Si(110), with one H on each top Si atom, etch step (*Si)(*SiH)2Si(OH) + H2O(g) + H2O(g) → (*Si)(*SiH)Si(OH)2 + *SiH2 + H2O(g) (H2O breaking the Si-Si chain bond, with a second H2O as the proton's relay), 1.25 nm² cell by r2SCAN+rVV10 => Si-O distance at the transition state (a bond that the reaction forms) 1.73 Å, O-H distance at the transition state (a bond that the reaction forms) 1.03 Å, Si-H distance at the transition state (a bond that the reaction forms) 1.88 Å, O-H distance at the transition state (a bond that the reaction breaks, shorter of two) 1.18 Å, O-H distance at the transition state (a bond that the reaction breaks, longer of two) 1.55 Å, TS bond distance of the Si–Si bond cleaved in the reaction 2.96 Å
single-silanol-terminated (101) surface of α-cristobalite SiO<sub>2</sub> with a hydroxyl density of 4.9 nm⁻², etch step (*O)3Si(OH) + HCOOH(g) → (*O)2Si(OCHO)(OH) + *OH (HCOOH breaking the Si-O back bond), lateral cell size: 1.63 nm² by r2SCAN+rVV10 => Si-O distance at the transition state (a bond that the reaction forms) 1.73 Å, O-H distance at the transition state (a bond that the reaction forms) 1.00 Å, scissile O–H bond length in the transition structure 1.65 Å, scissile Si–O bond length in the transition structure 2.23 Å